First-principles data

Formula & System & Functional & Remark & Result \\
\hline
hydroxylated α-cristobalite SiO$_{2}$(101) (single silanols, 4.9 OH/nm²) & band of the Si-O stretch of OH bonded to Hf and Si (mixed with the motion of the slab's own bonds; bend of OH bonded to Si; 2 modes per cell) at the reacting site after the step O-HfCl3* + N2H4 → O-HfCl2(NHNH2)* + HCl (earlier: HfCl4 binds at O-H and loses Cl as HCl), lateral cell size 1.6 nm² & rev-vdW-DF2 & such values missed their lab check in r2SCAN+rVV10; the product may have lower forms; less sure, as it couples to atoms that were held & harmonic band position averaged over modes with intensities as weights 808 cm^-1 \\
AlCl₃* on Al-terminated θ-CuAl₂(001) with 2.2 acac/nm² & 1.83 nm² cell, acac: acetylacetonate & rev-vdW-DF2 & the surface itself rearranges; the layer rearranges into a lower form than its reference & net Bader charge of the adsorbate -1.27 e; adsorption-induced work function change 0.45 eV; ω$_{max}$ of the adsorbate (harmonic) 461 cm^-1 \\